DFT results

Ga3AlN4 in No. 38, neutral aluminum vacancy defect (Vac_Al), vs. pure elements, 32 atoms/cell / GGA-PBEsol / formation energy: 9.2 eV
Pb3CdSe2Te2 in No. 166 / GGA-PBEsol / calculated maximum bandgap in the neighbourhood of the Fermi energy: 0.433 eV / calculated occupied-unoccupied gap: 0.433 eV
SnGeSi2O8 in No. 44, neutral oxygen vacancy defect (Vac_O) (site 3 of 4), vs. pure elements, 36 atoms/cell / PBE+D3 (remark: doubtful: it includes the strain energy of another functional's geometry) / formation energy: 4.8 eV
SnGe2SiO8 in No. 35, bismuth replacing germanium (Bi_Ge) (site 1 of 2), 1-in-4 replacement / WC (remark: doubtful) / total spin moment ms of the cell: 0.004 μ_B / largest on-site spin moment: 0.001 μ_B
TaAsCl in No. 160, 2D sheet, 2 layers thick / LDA / DOS near EF (about ±0.2 eV): 0.509 states/eV per atom
VSn2SSe5 in No. 8 / PBE+D3(BJ) / lattice parameter a: 6.500 Å / lattice constant b: 11.30 Å / unit cell dimension c: 5.773 Å / calculated density: 5.601 g/cm³ / mean distance to the closest neighbouring atom: 2.500 Å / interaxial angle β in the conventional cell: 90.55 degrees
ScGaN2 in No. 59 / LDA / calculated band gap: 1.4 eV
AuSbTe2 in No. 160, (11-20) slab, film thickness 4.2 Å / GGA-PBEsol / ionization potential (IP): 4.0 eV
PdNiGeSi in Pmn21, (100) surface, 10.0 Å film / GGA-PBE / mean distance to the closest neighbouring atom: 2.359 Å / geometric slab thickness excluding atomic radii: 8.440 Å / shortest interatomic distance d_min: 2.214 Å
AgReO4 in No. 88, (001) slab, film thickness 8.7 Å / GGA-PBEsol / electron affinity: 5.3 eV
Ba2SrSn3O9 in No. 164 / PBE+D3(BJ) / atomic volume: 14 Å3/atom
Li4Bi2NbSbO12 in No. 44 / LDA (remark: doubtful: it includes the strain energy of another functional's geometry) / enthalpy of formation: -1.7 eV/atom
Mg3H2Cl4 in No. 139 / GGA-PBEsol / lowest q = 0 optical phonon frequency ν_opt (minus sign if imaginary): 47.38 1/cm / mean high-frequency relative permittivity: 2.780
Sc2In2AlN5 in No. 12, (100) slab, film thickness 4.6 Å / GGA-PBE / work function φ: 4.6 eV
Au4ZnCd3 in No. 166 / AM05 / enthalpy of formation: -0.1 eV/atom
MgZr in No. 166, (11-20) slab, film thickness 10.6 Å / PET-OMat-S (machine-learned potential) / specific surface energy: 1.2 J/m^2